Calculated properties

compound	system	method	remark	classical barrier to hole trapping by the defect in charge state +2, from configuration-coordinate curves [eV]	ΔE_b for h⁺ capture (Marcus), initial charge state +2 [eV]
baddeleyite-type HfO2	Ti interstitial (Ti(i)), overall spin moment 1 μB when the defect charge is +3, 0 μB when it is +2	HSE06	the spin is unsure; the host also self-traps holes; such barriers missed their lab check, and real ones can be far lower	1.94	1.33